Simulation summary

crystal, symmetry, functional, remark, ΔH_f [eV/atom]
Co6HfTaTiSi6, No. 42, r2SCAN+rVV10, doubtful: it includes the strain energy of another functional's geometry, -0.58